formula; case; method; remark; core-level O 1s binding energy (from the vacuum level of the adsorbate-free surface, calibrated to one measured line) [eV]; core-level O 1s binding-energy shift (relative to the substrate's own line) [eV]
α-cristobalite SiO2 (101) with silanol number α_OH = 4.9 nm⁻² (single silanols); "surface O atom (bonded to Si, and to Hf of the adsorbate; 0.3 Å below the adsorbate-free surface's top heavy atom) beside the adsorbed product of the step O-HfCl3* + O → O-HfOCl2* + Cl (earlier: HfCl4 binds at O-H and loses Cl as HCl), coverage 0.61 per nm²"; HSE06 ΔSCF on r²SCAN+rVV10 geometries; "its lab check passed, but had no case like this; the product may have lower forms"; 537.40; -0.55